DFT results

[r2SCAN on HSE06 geometries] ferroelectric orthorhombic hafnium oxide, lanthanum dopant on a hafnium site, charge +1, spin 1, about C1 symmetry, nucleus: O with 2 Hf at 2.02 to 2.13 Å, 1 O at 2.29 Å and 1 La at 2.49 Å, 2.29 Å from the atom with the most spin (remark: a lower, rearranged state exists; the defect's images may have set the spin's place; the electron may be partly the host's own; in a test radical the isotropic part was over 25% off the all-electron value): isotropic ¹⁷O hyperfine coupling a = -30.4 MHz, axial ¹⁷O hyperfine coupling b (A∥ = a + 2b) = -29.4 MHz
[DD-PBE0 on HSE06 geometries] alpha-alumina (R-3c, no. 167), magnesium dopant on an aluminum site neighboring a nitrogen dopant on an oxygen site, charge -1, spin 1/2, about C1 symmetry, nucleus: O with 4 Al at 1.85 to 1.98 Å, 2.63 Å from the atom with the most spin: isotropic ¹⁷O hyperfine coupling a = -10.2 MHz, axial ¹⁷O hyperfine coupling b (A∥ = a + 2b) = -5.18 MHz, quadrupole coupling eQVzz/h of ¹⁷O = 2.48 MHz, net spin on the atom (in its Voronoi cell) = 0.028 electrons
[PBEsol on HSE06 geometries] monoclinic ZrO2 (P21/c), N on O's site next to Sr on Zr's site, charge +2, spin 1/2, on the O site with 3 Zr at a mean 2.09 Å, about C1 symmetry, nucleus: O with 1 N at 1.36 Å and 3 Zr at 2.26 to 2.42 Å, 1.36 Å from the atom with the most spin: isotropic ¹⁷O hyperfine coupling a = -5.95 MHz, axial ¹⁷O hyperfine coupling b (A∥ = a + 2b) = -21.9 MHz, quadrupole coupling eQVzz/h of ¹⁷O = -11.4 MHz, net spin on the atom (in its Voronoi cell) = 0.124 electrons